r²SCAN+rVV10 run on Al4FeY (001) [#51], 20.0 Å film finished: work function = 3.69 eV
DFT-LDA run on Ag2BaGeSe3S [#8] finished: DOS within ~0.4 eV of E_F = 0.036 states/eV per atom
HSE06 hybrid DFT run on Nb6Ti2Zr (010) [#12], 9.2 Å film (remark: doubtful: it includes the strain energy of another functional's geometry) finished: surface formation energy = 2.00 J/m2
HSE06 hybrid DFT run on VHf4C5 [#166], neutral vacant hafnium site (Va(Hf)) (site 2 of 2), 30-atom cell finished: DOS within ~0.4 eV of E_F = 0.185 states/eV per atom
r²SCAN+rVV10 run on PtTiS2Te2 [#1] finished: DOS within ~0.4 eV of E_F = 0.231 states/eV per atom
AM05 run on BiIn4Te3 [#139] finished: DOS within ~0.4 eV of E_F = 0.372 states/eV per atom
r2SCAN meta-GGA run on Sc3RhAu2 [P4/mmm], (101) surface, 9.4 Å film finished: mean nearest-neighbour (NN) spacing = 2.738 Å, slab thickness between the outermost nuclei = 8.338 Å, min. internuclear distance = 2.548 Å
r2SCAN meta-GGA run on Al3NiRh2TiHf2 [#38], neutral vacant aluminum site (Va(Al)) (4-fold site), 27-atom cell finished: mean outward relaxation of the nearest neighbours around the defect = -0.061 Å, maximum host-atom displacement = 0.130 Å
PBEsol+DMFT run on Mn3Cr5Co [Imm2] finished: largest persistent d-electron local moment in the paramagnet = 0.893 Bohr magnetons, largest equal-time local magnetic moment of any d shell = 2.056 Bohr magnetons, mass enhancement factor = 1.884
DFT (PBEsol) run on PdPt2Co5 [#25] finished: a-axis lattice constant = 3.691 Å, lattice parameter b = 3.698 Å, lattice parameter c = 7.187 Å
DFT-LDA run on Al2In2BAs5 [#160], germanium dopant on an indium site (Ge(In)) (site 2 of 2), 1 in 8 (remark: doubtful: it includes the strain energy of another functional's geometry) finished: substitution energy E_sub = 0.63 eV
GAM run on Al3Cu4Ag [#156], gold dopant on a copper site (Au(Cu)) (next to 6 Al and 6 Cu), 25% Au finished: DOS within ~0.4 eV of E_F = 0.283 states/eV per atom